First-principles data

## AlB2-type zirconium diboride (P6/mmm, no. 191), Cu$_{\mathrm{Zr}}$, dopant: Cu, 25%
HSE06 results
N(E) within ~0.4 eV of E$_F$: 0.185 states/eV per atom